{"formula": "SrBi2O4", "sg": "R-3m, No. 166", "xc": "rev-vdW-DF2", "V/N [Å^3/atom]": 20.1}
{"formula": "Ni2CuAl4", "sg": "R3m, No. 160", "case": "neutral V_Ni (next to 6 Al and 6 Ni), relative to the pure elements, supercell of 28 atoms", "xc": "PET-OMat-S (machine-learned potential)", "formation energy E_f [eV]": 1.59}
{"formula": "tetradymite-type Sb2SeTe2", "sg": "R-3m", "case": "Ag substituting for Sb, 1 in 14", "xc": "PET-MAD-S 1.6+D3(BJ) (machine-learned potential)", "energy of substitution [eV]": 0.37}
{"formula": "TiCoGe2(100)", "sg": "P4/nmm, No. 129", "case": "9.2 Å thick film", "xc": "optPBE-vdW", "work function Φ [eV]": 4.59}